At the r2SCAN with spin–orbit coupling level, SnAuLa (space group P6<sub>3</sub>mc) (DFT-r2SCAN optimised crystal structure) (remark: its Fermi surface is small, so slight doping could change this greatly) shows a ballistic conductance per area (across the (0001) plane) of 0.0204 ×10¹⁵ S/m², a ballistic conductance per area (across the (10-10) plane) of 0.0303 ×10¹⁵ S/m², a ballistic conductance per area (across the (11-20) plane) of 0.0302 ×10¹⁵ S/m² and a ballistic conductance per area (across the (10-11) plane) of 0.0289 ×10¹⁵ S/m². According to r²SCAN, MoTaN (space group P4/nmm) (DFT-r2SCAN optimised crystal structure) (remark: the lattice has imaginary phonons at 295 K in one or more functionals) has a ballistic conductance per area (across the (001) plane) of 0.205 ×10¹⁵ S/m², a ballistic conductance per area (across the (100) plane) of 0.742 ×10¹⁵ S/m², a ballistic conductance per area (across the (110) plane) of 0.650 ×10¹⁵ S/m², a ballistic conductance per area (across the (101) plane) of 0.693 ×10¹⁵ S/m² and a ballistic conductance per area (across the (111) plane) of 0.633 ×10¹⁵ S/m². According to LAK, TlNa (space group P6<sub>3</sub>/mmc) (DFT-r2SCAN optimised crystal structure) has a ballistic conductance per area (across the (0001) plane) of 0.0512 ×10¹⁵ S/m², a ballistic conductance per area (across the (10-10) plane) of 0.157 ×10¹⁵ S/m², a ballistic conductance per area (across the (11-20) plane) of 0.162 ×10¹⁵ S/m² and a ballistic conductance per area (across the (10-11) plane) of 0.146 ×10¹⁵ S/m². At the PBEsol level, PtLu<sub>2</sub> (space group Pnma) (r2SCAN-optimized geometry with lattice parameters b < a < c) shows a ballistic conductance per area (across the (001) plane) of 0.345 ×10¹⁵ S/m², a ballistic conductance per area (across the (100) plane) of 0.238 ×10¹⁵ S/m², a ballistic conductance per area (across the (010) plane) of 0.447 ×10¹⁵ S/m², a ballistic conductance per area (across the (110) plane) of 0.393 ×10¹⁵ S/m², a ballistic conductance per area (across the (101) plane) of 0.274 ×10¹⁵ S/m² and a ballistic conductance per area (across the (011) plane) of 0.418 ×10¹⁵ S/m². According to RPBE, BePd<sub>2</sub> (space group I4/mmm) (remark: not checked against measurements) has a ballistic conductance per area (across the (001) plane) of 0.735 ×10¹⁵ S/m², a ballistic conductance per area (across the (100) plane) of 0.832 ×10¹⁵ S/m², a ballistic conductance per area (across the (110) plane) of 0.826 ×10¹⁵ S/m², a ballistic conductance per area (across the (101) plane) of 0.808 ×10¹⁵ S/m², a ballistic conductance per area (across the (111) plane) of 0.829 ×10¹⁵ S/m² and a ballistic conductance per area (mean over all planes) of 0.803 ×10¹⁵ S/m². According to PBEsol, Ag<sub>2</sub>Ca (space group Imma) (crystal structure from r²SCAN, cell edges a, b, c in order of increasing length) has a ballistic conductance per area (across the (111) plane) of 0.530 ×10¹⁵ S/m². At the HSE06 level, thiospinel Zr<sub>2</sub>CuS<sub>4</sub> (DFT-r2SCAN optimised crystal structure) shows a ballistic conductance per area (across the (001) plane) of 0.315 ×10¹⁵ S/m², a ballistic conductance per area (across the (110) plane) of 0.338 ×10¹⁵ S/m² and a ballistic conductance per area (across the (111) plane) of 0.348 ×10¹⁵ S/m². At the r²SCAN level, L12 Rh<sub>3</sub>Nb (remark: not checked against measurements) shows a ballistic conductance per area (across the (001) plane) of 0.811 ×10¹⁵ S/m², a ballistic conductance per area (across the (110) plane) of 0.780 ×10¹⁵ S/m², a ballistic conductance per area (across the (111) plane) of 0.789 ×10¹⁵ S/m² and a ballistic conductance per area (mean over all planes) of 0.794 ×10¹⁵ S/m².